Q: What does HSE06 give for CdHgC2N4 (R-3m) ((1+1) SL) (remark: doubtful)?
A: The hole effective mass (harmonic mean over directions) is 0.629 mₑ.

Task: estimate the GGA-PBEsol result for SrCeN2 (R-3m).
Answer: hole effective mass (harmonic mean over directions) 0.889 mₑ

Task: estimate the r²SCAN result for SrLiCuO2 (Imma) ((1+1) SL).
Answer: hole effective mass (harmonic mean over directions) 0.855 mₑ

Q: What does r²SCAN give for Cs2AuCuTeSe (Cm) (1 + 1 superlattice)?
A: The hole effective mass (harmonic mean over directions) is 0.480 mₑ.

Q: What does GGA-PBEsol give for Cu2InAlS2TeSe (P1) ((1+1) SL)?
A: The hole effective mass (harmonic mean over directions) is 0.292 mₑ.

Task: estimate the r²SCAN result for β-CuCNS (R3m).
Answer: hole effective mass (harmonic mean over directions) 0.702 mₑ

Task: estimate the r²SCAN result for BeMgCdSSe2 (Pmn21) ((2+2) SL).
Answer: hole effective mass (harmonic mean over directions) 0.469 mₑ

Task: estimate the GGA-PBEsol result for β-cristobalite SiO2 (I-42d) (remark: doubtful: two programs disagree under PBEsol).
Answer: hole effective mass (harmonic mean over directions) 3.140 mₑ